r²SCAN gives a Rh-on-Ti substitution in anatase TiO₂ (1-in-10 replacement) (remark: doubtful: the run may have ended in a false, metastable or unconverged electronic or spin state) a largest spin moment on one atom of 0.552 μB.